Simulation summary

| compound | system | method | remark | frozen-atom removal energy (to take neutral HfF far away with every atom frozen) [eV] |
|---|---|---|---|---|
| initially bare amorphous HfO2, then modified (O replaced by 2 F: 10.0 per nm²) | recoil ejection of HfF from the surface, kick along the outward normal to the group HfF as a whole with ligands that it shared with its neighbours, which has 5 Hf-O, 2 Hf-F and 1 F-Hf bonds to the surface and whose Hf lies 3.97 Å below the highest atom, 1.19 nm² cell at 0 K | r²SCAN | not checked against measurements; a learned potential made the glass | 20.77 |